Computed values

Nb3CsO8 (Pnma), (0 0 1) surface plane by the study of adsorption in HSE06+D4 (starting from r²SCAN's structures) → ΔE_ads(OH) at the HSE06-D4 level 2.41 eV
La4Gd2O9 (C2/m), (20-1) surface, slab: large by the study of adsorption in HSE06+D4 (starting from r²SCAN's structures) → ΔE_ads(OH) at the HSE06-D4 level 1.65 eV
CaNdAlO4 (Cmmm), (010) surface by the study of adsorption in HSE06+D4 (starting from r²SCAN's structures) → ΔE_ads(OH) at the HSE06-D4 level 1.40 eV
V4Sc2AgKO14 (Pc), (0 1 0) surface plane, slab: large by the study of adsorption in HSE06+D4 (starting from r²SCAN's structures) → ΔE_ads(OH) at the HSE06-D4 level 1.39 eV